First-principles data

Task: estimate the WC result for MoTaCN (P3m1) (remark: doubtful: it includes the strain energy of another functional's geometry).
Answer: formation energy per atom -0.7 eV per atom

Task: estimate the DFT-PBE result for ordered ZrTa0.5Nb0.5N2 (P-6m2) (remark: doubtful: it includes the strain energy of another functional's geometry).
Answer: formation energy per atom -1.6 eV per atom

Q: What does DFT-PBEsol give for KTcS4 (I41/a)?
A: The formation energy per atom is -0.4 eV per atom.

Task: estimate the DFT-r2SCAN result for InGa2PAs2 (I-4m2).
Answer: formation energy per atom -0.4 eV per atom

Task: estimate the DFT-PBEsol result for GaBP2 (P-4m2).
Answer: formation energy per atom -0.2 eV per atom

Q: What does DFT-PBEsol give for hexagonal Na3Sb (P63/mmc)?
A: The formation energy per atom is -0.4 eV per atom.
In the lab, it shows a formation enthalpy of -227 kJ/mol, or -0.588 eV/atom (hexagonal, 298 K).

Task: estimate the DFT-PBEsol result for MgCd2S3 (I-4m2).
Answer: formation energy per atom -0.9 eV per atom

Q: What does DFT (LDA) give for ordered Hg0.5Zn0.5Te (P-4m2)?
A: The formation energy per atom is -0.3 eV per atom.

Q: What does DFT-PBEsol give for TaNb2CN2 (P3m1)?
A: The formation energy per atom is -1.0 eV per atom.

Task: estimate the DFT-r2SCAN result for NbCuRhAl (P4mm).
Answer: formation energy per atom -0.5 eV per atom

Q: What does LAK give for Cd2ZnTe3 (I-4m2)?
A: The formation energy per atom is -0.6 eV per atom.

Task: estimate the DFT-r2SCAN result for Zr2InN MAX phase.
Answer: formation energy per atom -1.2 eV per atom

Q: What does MACE-MPA-0 (machine-learned potential) give for A15 Mo3Ge (Pm-3n)?
A: The formation energy per atom is -0.2 eV per atom.
Experimentally, it has a formation enthalpy of -21 kJ/mol.

Task: estimate the DFT (LDA) result for VTa3N4 (P-6m2) (remark: doubtful: it includes the strain energy of another functional's geometry).
Answer: formation energy per atom -1.5 eV per atom

Task: estimate the DFT (LDA) result for Cu3AlGa2O6 (C2/m).
Answer: formation energy per atom -1.8 eV per atom

Q: What does DFT-r2SCAN give for NbRuRhCu (P4mm)?
A: The formation energy per atom is -0.3 eV per atom.